Calculated properties

oxygen vacancy containing a single hydrogen atom, low-density amorphous InGaZnO4, 4.75 g/cc (Fermi level at Ec, μ referenced to ½E[O2] and ½E[H2]) was studied in DFT (r2SCAN) (remark: a learned potential made the glass; not checked against measurements), where its σ(E_f) over sites, q = +1 equals 0.38 eV. Within DD-PBE0, interstitial Cl in amorphous In-Ga-O with an In/Ga atomic ratio of 1/5 (relative to ½Cl2 with EF at the conduction band minimum, for a site whose q = -1 configuration is chloride, Cl bridging In at 2.54 Å and Ga at 2.66 Å) (remark: a learned potential made the glass; not checked against measurements; one site in one model) is found to have an E_f (q = -1) of -1.22 eV. one added water molecule (whole or as two hydroxyls) in amorphous In-Zn oxide (In:Zn = 1:5) (at a site beside a void where it rests at charge 0 as two hydroxyls, with O bonded to Zn at 2.05 Å, Zn at 2.06 Å, Zn at 2.21 Å, and O bonded to Zn at 1.95 Å, Zn at 2.01 Å, Zn at 2.05 Å) was studied in HISS (remark: a learned potential made the glass; not checked against measurements, and a related check on crystals missed; one site in one model; includes a lasting rearrangement of the glass), where its energy of two hydroxyls relative to the intact molecule equals -0.80 eV. an adsorbed palladium cluster of 5 atoms on clean monoclinic HfO2(-111) (lowest-energy structure lying parallel to the surface) was studied in r2SCAN+rVV10, where its shortest Pd-Pd distance in the cluster equals 2.51 Å, its nearest-neighbour distance to surface O equals 2.09 Å, its Q_Bader of the cluster equals -0.05 e, its net spin magnetization of the cluster by Hirshfeld partitioning equals 0.0 μB and its metal–support adhesion energy of the whole cluster, with the free cluster held in its adsorbed shape (positive if bound) equals 6.11 eV. Within r2SCAN+rVV10, thiophene adsorbed on TiN(111), with a full layer of O in the places of the next N, and H on one O in three (intact molecule, surface coverage 1.08 nm^-2) (remark: an idealized termination) is found to have a surface deformation energy of 0.01 eV, a distortion energy of the adsorbate, E_dist,ads of 0.01 eV, an adsorbate-surface interaction energy relative to the deformed fragments of -0.55 eV and a non-local van der Waals contribution to the adsorption energy of -0.32 eV. Within RPBE//rev-vdW-DF2, SiCl3OH(ads) → SiCl2OH(ads) + Cl(ads) on Si-terminated tetragonal WSi2(112) (remark: the reactant is unbound in this method, so this means little) is found to have an activation barrier relative to the adsorbed reactant of 0.79 eV. the wet-etch reaction in which aqueous OH⁻ breaks the Ge-Ge bond of germanium modeled as a GeH(GeH3)F-GeH3 cluster (3 additional explicit H₂O, etchant at 1 mol L⁻¹, associative reaction path) was studied in r2SCAN-D4/SMD//B3LYP-D4 (remark: this method missed its lab check; the change with temperature is unreliable; ωB97M-V's barriers for Ge and SiGe are far above those from measured etch rates), where its log10 of the pseudo-first-order Eyring rate constant per bond in s⁻¹ at 80 °C and 1 mol/L etchant equals 1.4. gaseous Mg(NMe2)2 (name: bis(dimethylamido)magnesium) was studied in binary-encounter-Bethe (BEB) theory on Hartree-Fock orbitals with an ωB97M-V threshold (remark: not checked against measurements), where its electron-impact ionization rate constant (Maxwellian EEDF, Te = 2 eV) equals 1.3e-15 m³/s, its electron-impact ionization rate constant (Maxwellian EEDF, Te = 3 eV) equals 6.8e-15 m³/s, its electron-impact ionization rate constant (Maxwellian EEDF, Te = 5 eV) equals 3.3e-14 m³/s and its electron-impact ionization rate constant (Maxwellian EEDF, Te = 10 eV) equals 1.5e-13 m³/s. Within DFT (r2SCAN), sigma-9 (221)[1-10] symmetric tilt grain boundary in bcc Mo containing O (most favorable segregation site, 1 solute per 0.89 nm²) is found to have a smallest O-Mo spacing around the O solute of 2.04 Å, an O solute charge from Bader analysis of -1.23 e and a V_Vor(O solute) of 11.8 Å3. Within r2SCAN+rVV10, the band of the twist of NH2 bonded to Hf and Si (the higher in wavenumber of 2 such; one mode per cell) at the reacting site after the step N-H* + HfCl4 → N-HfCl3* + HCl on (101) facet of SiO2 (α-cristobalite) terminated by NH2 at an areal density of 4.9 nm⁻² (1.6 nm² supercell) (remark: one of several forms of this termination; the product may have lower forms) is found to have a weight of the assigned motion in the band of 76 %. an isolated Cu adatom on Ti(0001) under 1.5% biaxial compressive strain was studied in transition-state theory on PBEsol (remark: not checked against measurements; the program warned about an electronic state; only a scale, as the barrier is under 3 kT), where its k_hop per path along the easiest direction (T = 25 °C) equals 7e+11 s⁻¹, its k_hop per path along the easiest direction (T = 100 °C) equals 8.8e+11 s⁻¹, its k_hop per path along the easiest direction (T = 250 °C) equals 1.1e+12 s⁻¹ and its k_hop per path along the easiest direction (T = 400 °C) equals 1.3e+12 s⁻¹. The [11-2]-oriented open step edge on the (111) face of iridium in Fm-3m, No. 225 (obtained from the unreconstructed stepped (132) surface with single-layer steps and 5.4 Å terraces) was studied in r2SCAN+rVV10 on rescaled PBEsol geometries (remark: such dipoles came out smaller than the few measured ones), where its electric dipole moment of one repeat length of step (positive for work function change ΔΦ < 0) equals 0.344 D. Within transition-state theory on optB88-vdW//r2SCAN+rVV10, the reaction [C4H9S]* + Ru(tmm)(CO)3 → [C4H9S]Ru(tmm)(CO)2* + CO (Ru(tmm)(CO)3 = tricarbonyl(trimethylenemethane)ruthenium) at a full inhibitor layer of diethyl sulfide (bound by Et2S → C4H9S* + ½ H2; 2.7 per nm²) on Cu(111) (clean surface) (in-plane cell area 1.48 nm², pressure of the gas 10 Pa) (remark: not checked against measurements; an unconfirmed saddle; the separated products may be too high; with estimated vibrations) is found to have a log10 of the site-normalized net reaction rate in s⁻¹ at 150 °C, with competing channels neglected of -13.2, a log10 of the site-normalized net reaction rate in s⁻¹ at 250 °C, with competing channels neglected of -10.8 and a log10 of the site-normalized net reaction rate in s⁻¹ at 350 °C, with competing channels neglected of -9.2. Within DFT (r2SCAN), an O atom (bonded to 1 In, 1 Ga and 1 Zn at 1.86 to 2.24 Å) in amorphous oxide with a metal composition of In:Ga:Zn = 1:2:1 (defect-free quenched configuration #3) (remark: such values missed their lab check; a learned potential made the glass) is found to have a nuclear quadrupole coupling constant C_Q of ¹⁷O of 4.97 MHz and a η (EFG) of 0.69. Within r2SCAN+rVV10, a surface Ru atom (bonded to H, O and 9 Ru; 1.1 Å below the adsorbate-free surface's top heavy atom; one of 2 alike) beside reacted SiH2Cl2 (split into ClHSi (on O and Ru), H (on Ru) and Cl (on Ru)) on Ru(0001), with a quarter layer of O in hcp hollows (2×2) (coverage 0.99 per nm²) (remark: other products may be lower) is found to have a bond length d(Ru-H) of 1.94 Å, a bond length d(Ru-O) of 2.00 Å, a min. Ru-Ru bond distance of 2.56 Å and a largest bonded Ru–Ru distance of 2.80 Å. Mn on Ga's site next to interstitial H in wurtzite GaN in P63mc (charge +1, Cs symmetry, local vibrational mode: the 2nd highest of 4, a bend or wag of H across its bond to N) was studied in PBEsol at r2SCAN's lattice (remark: may lie within the host's longitudinal optical band), where its harmonic vibrational frequency equals 769 cm-1.